Computed values

Q: What does ωB97M-V/SMD//B3LYP-D4 with no outer waters give for [Zn(NO₃)₂(H₂O)₄] (solvent: water) (octahedral, singlet, ligand bound by 2 O; ligand, in any protonation state: nitrate)?
A: The orbital energy of the HOMO is -10.386 eV, the E(LUMO) (may correspond to a diffuse state) is 0.510 eV, the Gibbs energy of solvation in a continuum solvent is -190.9 kJ/mol and the total dipole moment is 15.98 D.

Task: estimate the ωB97M-V/SMD//B3LYP-D4 with no outer waters result for aqueous-phase [Mn(H₂O)₆]3+ (octahedral, quintet).
Answer: orbital energy of the HOMO -11.719 eV, E(LUMO) (may correspond to a diffuse state) -2.936 eV, Gibbs energy of solvation in a continuum solvent -1987.3 kJ/mol and dipole moment (origin at the center of mass) 3.14 D

Task: estimate the ωB97M-V/SMD//B3LYP-D4 with no outer waters result for [Mo(OH)₃(H₂O)₃]⁺ dissolved in water (distorted octahedral, triplet).
Answer: orbital energy of the HOMO -8.983 eV, E(LUMO) (may correspond to a diffuse state) 0.223 eV, Gibbs energy of solvation in a continuum solvent -391.2 kJ/mol and dipole moment (origin at the center of mass) 11.06 D

Task: estimate the ωB97M-V/SMD//B3LYP-D4 with no outer waters result for aqueous [Fe(CH5N)(H2O)5]³⁺ (octahedral, sextet, ligand bound by 1 amine N; ligand, in any protonation state: methylamine).
Answer: orbital energy of the HOMO -11.437 eV, E(LUMO) (may correspond to a diffuse state) -2.494 eV, Gibbs energy of solvation in a continuum solvent -1895.2 kJ/mol and dipole moment (origin at the center of mass) 1.83 D

Task: estimate the ωB97M-V/SMD//B3LYP-D4 with no outer waters result for aqueous [Al(C2O4)2(H2O)2]⁻ (octahedral, singlet, ligand bound by 4 carboxyl O; ligand, in any protonation state: oxalate).
Answer: orbital energy of the HOMO -10.023 eV, E(LUMO) (may correspond to a diffuse state) 0.649 eV, Gibbs energy of solvation in a continuum solvent -417.4 kJ/mol and dipole moment (origin at the center of mass) 20.83 D

Q: What does ωB97M-V/SMD//B3LYP-D4 with no outer waters give for [Co(H₃SiO₄)(OH)(H₂O)₄] (solvent: water) (octahedral, quartet, ligand bound by 1 O, protonated at O ×3; ligand, in any protonation state: silicate)?
A: The orbital energy of the HOMO is -9.279 eV, the E(LUMO) (may correspond to a diffuse state) is 0.498 eV, the Gibbs energy of solvation in a continuum solvent is -232.7 kJ/mol and the total dipole moment is 15.17 D.

Task: estimate the ωB97M-V/SMD//B3LYP-D4 with no outer waters result for [Ge(OH)₄] (solvent: water) (tetrahedral, singlet).
Answer: orbital energy of the HOMO -11.522 eV, E(LUMO) (may correspond to a diffuse state) 0.445 eV, Gibbs energy of solvation in a continuum solvent -80.2 kJ/mol and total dipole moment 0.01 D

Q: What does ωB97M-V/SMD//B3LYP-D4 with no outer waters give for aqueous [MoF(OH)(H2O)4]⁺ (octahedral, quartet)?
A: The orbital energy of the HOMO is -8.112 eV, the E(LUMO) (may correspond to a diffuse state) is 0.403 eV, the Gibbs energy of solvation in a continuum solvent is -458.8 kJ/mol and the dipole moment (origin at the center of mass) is 18.08 D.